{"formula": "ZrGeO4", "sg": "I4_1/amd, no. 141", "case": "(110) surface, 7.1 Å film", "xc": "r2SCAN", "ionization potential [eV]": 8.0}
{"formula": "Sr2SiO4", "sg": "Fddd", "case": "(001) surface, 12.9 Å film", "xc": "r2SCAN", "ionization potential [eV]": 6.0}